First-principles data

Formula & System & Theory & Remark & Result \\
\hline
gas-phase reaction GeH2I2 → GeH2I + I & - & ωB97M-V//PBE0-D3(BJ) & - & bond dissociation enthalpy at 298 K 249.0 kJ/mol; Gibbs energy of reaction at 298 K and 1 bar 208 kJ/mol; Gibbs energy of reaction at 500 K and 1 bar 179 kJ/mol; Gibbs energy of reaction at 700 K and 1 bar 151 kJ/mol \\
gas-phase reaction SnCp2 → SnCp + Cp & - & ωB97M(2)//PBE0-D3(BJ) & not checked against measurements & bond dissociation enthalpy at 298 K 284.1 kJ/mol \\
gas-phase reaction PMe2(vinyl) → PMe2 + vinyl & - & r2SCAN-D4//PBE0-D3(BJ) & not checked against measurements & bond dissociation enthalpy at 298 K 320.9 kJ/mol \\
gas-phase reaction La(tBu)3 → La(tBu)2 + tBu & - & r2SCAN-D4//PBE0-D3(BJ) & not checked against measurements & bond dissociation enthalpy at 298 K 206.1 kJ/mol \\
gas-phase reaction In(tBu)3 → In(tBu)2 + tBu & - & ωB97M-V//PBE0-D3(BJ) & not checked against measurements & bond dissociation enthalpy at 298 K 207.5 kJ/mol; Gibbs energy of reaction at 298 K and 1 bar 144 kJ/mol; Gibbs energy of reaction at 500 K and 1 bar 100 kJ/mol; Gibbs energy of reaction at 700 K and 1 bar 56 kJ/mol \\
the gas-phase reaction Sn(hmds)2 → Sn(hmds) + hmds & hmds: bis(trimethylsilyl)amido & ωB97M-V//PBE0-D3(BJ) & not checked against measurements & bond dissociation enthalpy at 298 K 329.2 kJ/mol; Gibbs energy of reaction at 298 K and 1 bar 256 kJ/mol; Gibbs energy of reaction at 500 K and 1 bar 205 kJ/mol; Gibbs energy of reaction at 700 K and 1 bar 154 kJ/mol \\
the gas-phase reaction Ir(Me-amd)(CO)2 → Ir(Me-amd)(CO) + CO & Me-amd: N,N'-dimethylacetamidinato & ωB97M-V//PBE0-D3(BJ) & not checked against measurements & bond dissociation enthalpy at 298 K 262.9 kJ/mol; Gibbs energy of reaction at 298 K and 1 bar 215 kJ/mol; Gibbs energy of reaction at 500 K and 1 bar 181 kJ/mol; Gibbs energy of reaction at 700 K and 1 bar 147 kJ/mol \\
the gas-phase reaction WOCl4(C2H4) → WOCl4 + C2H4 & - & CCSD(T)//PBE0-D3(BJ) & a ligand is only loosely held & bond dissociation enthalpy at 298 K 24.6 kJ/mol \\
gas-phase reaction Ag(NEtMe) → Ag + NEtMe & - & ωB97M(2)//PBE0-D3(BJ) & not checked against measurements & bond dissociation enthalpy at 298 K 125.8 kJ/mol \\
gas-phase reaction Si(NMe2)3(Me-amd) → Si(NMe2)3 + Me-amd & Me-amd: N,N'-dimethylacetamidinato & PBE0-D3(BJ) & not checked against measurements & bond dissociation enthalpy at 298 K 390.0 kJ/mol; reaction entropy at 298 K and 1 bar 234 J/(mol K) \\
gas-phase reaction Zr(OMe)4(PH3) → Zr(OMe)4 + PH3 & - & PBE0-D3(BJ) & not checked against measurements & bond dissociation enthalpy at 298 K 13.6 kJ/mol; reaction entropy at 298 K and 1 bar 108 J/(mol K) \\
gas-phase reaction SiEt(NMe2)3 → SiEt(NMe2)2 + NMe2 & - & PBE0-D3(BJ) & not checked against measurements & bond dissociation enthalpy at 298 K 383.0 kJ/mol; reaction entropy at 298 K and 1 bar 204 J/(mol K) \\
gas-phase reaction Si(OMe)3(iPr-amd) → Si(OMe)3 + iPr-amd & iPr-amd: N,N'-diisopropylacetamidinato & ωB97M(2)//PBE0-D3(BJ) & not checked against measurements & bond dissociation enthalpy at 298 K 430.9 kJ/mol \\
the gas-phase reaction As(tBu)Cl2 → AsCl2 + tBu & - & r2SCAN-D4//PBE0-D3(BJ) & - & bond dissociation enthalpy at 298 K 212.4 kJ/mol \\
gas-phase reaction ZrFCl3 → ZrFCl2 + Cl & - & ωB97M-V//PBE0-D3(BJ) & not checked against measurements & bond dissociation enthalpy at 298 K 479.0 kJ/mol; Gibbs energy of reaction at 298 K and 1 bar 437 kJ/mol; Gibbs energy of reaction at 500 K and 1 bar 408 kJ/mol; Gibbs energy of reaction at 700 K and 1 bar 380 kJ/mol \\
the gas-phase reaction GaCl3(SMe2) → GaCl3 + Me2S & - & r2SCAN-D4//PBE0-D3(BJ) & this method missed its lab check & bond dissociation enthalpy at 298 K 115.6 kJ/mol \\
gas-phase reaction Fe(CO)4(NMe3) → Fe(CO)4 + NMe3 & - & CCSD(T)//PBE0-D3(BJ) & a ground state's spin is unsure; a large T1 diagnostic & bond dissociation enthalpy at 298 K 155.4 kJ/mol \\
gas-phase reaction In(C5Me5) → In + C5Me5 & - & ωB97M(2)//PBE0-D3(BJ) & not checked against measurements; spin-orbit coupling is treated only roughly & bond dissociation enthalpy at 298 K 289.8 kJ/mol \\
gas-phase reaction AlMe2(NHEt) → AlMe2 + NHEt & - & PBE0-D3(BJ) & not checked against measurements & bond dissociation enthalpy at 298 K 403.8 kJ/mol; reaction entropy at 298 K and 1 bar 170 J/(mol K) \\
gas-phase reaction ZnEt2(NCMe) → ZnEt2 + MeCN & NCMe: acetonitrile & ωB97M-V//PBE0-D3(BJ) & not checked against measurements; a ligand is only loosely held & bond dissociation enthalpy at 298 K 19.1 kJ/mol; Gibbs energy of reaction at 298 K and 1 bar -14 kJ/mol; Gibbs energy of reaction at 500 K and 1 bar -42 kJ/mol; Gibbs energy of reaction at 700 K and 1 bar -69 kJ/mol \\
gas-phase reaction In(MeCp)3 → In(MeCp)2 + MeCp & - & ωB97M(2)//PBE0-D3(BJ) & not checked against measurements; a species has a lower, rearranged form & bond dissociation enthalpy at 298 K 212.9 kJ/mol \\
the gas-phase reaction ZnHMe → ZnMe + H & - & ωB97M(2)//PBE0-D3(BJ) & - & bond dissociation enthalpy at 298 K 335.3 kJ/mol \\
gas-phase reaction AlMe2(OEt) → AlMe(OEt) + Me & - & ωB97M(2)//PBE0-D3(BJ) & not checked against measurements & bond dissociation enthalpy at 298 K 350.3 kJ/mol \\
the gas-phase reaction InH3(SMe2) → InH3 + Me2S & - & ωB97M-V//PBE0-D3(BJ) & this method missed its lab check & bond dissociation enthalpy at 298 K 64.2 kJ/mol; Gibbs energy of reaction at 298 K and 1 bar 26 kJ/mol; Gibbs energy of reaction at 500 K and 1 bar -1 kJ/mol; Gibbs energy of reaction at 700 K and 1 bar -27 kJ/mol \\
gas-phase reaction BH3(PH3) → BH3 + PH3 & - & CCSD(T)//PBE0-D3(BJ) & - & bond dissociation enthalpy at 298 K 90.0 kJ/mol \\
gas-phase reaction SiCl4(NH2Me) → SiCl4 + MeNH2 & - & ωB97M(2)//PBE0-D3(BJ) & not checked against measurements & bond dissociation enthalpy at 298 K 22.4 kJ/mol \\
the gas-phase reaction MnCp(vtms)(CO)2 → MnCp(vtms)(CO) + CO & vtms: vinyltrimethylsilane & r2SCAN-D4//PBE0-D3(BJ) & this method missed its lab check; the functionals disagree widely & bond dissociation enthalpy at 298 K 177.2 kJ/mol \\
gas-phase reaction Se(iBu)Cl → SeCl + iBu & - & ωB97M-V//PBE0-D3(BJ) & - & bond dissociation enthalpy at 298 K 258.2 kJ/mol; Gibbs energy of reaction at 298 K and 1 bar 207 kJ/mol; Gibbs energy of reaction at 500 K and 1 bar 171 kJ/mol; Gibbs energy of reaction at 700 K and 1 bar 135 kJ/mol \\
the gas-phase reaction Si(OMe)3(acac) → Si(OMe)3 + acac & acac: acetylacetonato & CCSD(T)//PBE0-D3(BJ) & not checked against measurements & bond dissociation enthalpy at 298 K 430.9 kJ/mol \\
gas-phase reaction SnH3Cl → SnH2Cl + H & - & ωB97M-V//PBE0-D3(BJ) & - & bond dissociation enthalpy at 298 K 310.4 kJ/mol; Gibbs energy of reaction at 298 K and 1 bar 273 kJ/mol; Gibbs energy of reaction at 500 K and 1 bar 247 kJ/mol; Gibbs energy of reaction at 700 K and 1 bar 221 kJ/mol \\
the gas-phase reaction V(CF3)4 → V(CF3)3 + CF3 & - & ωB97M-V//PBE0-D3(BJ) & the functionals disagree widely; a species has a lower, rearranged form & bond dissociation enthalpy at 298 K 226.1 kJ/mol; Gibbs energy of reaction at 298 K and 1 bar 156 kJ/mol; Gibbs energy of reaction at 500 K and 1 bar 111 kJ/mol; Gibbs energy of reaction at 700 K and 1 bar 68 kJ/mol \\
gas-phase reaction GeMe3(nBu) → GeMe3 + nBu & - & CCSD(T)//PBE0-D3(BJ) & - & bond dissociation enthalpy at 298 K 330.0 kJ/mol \\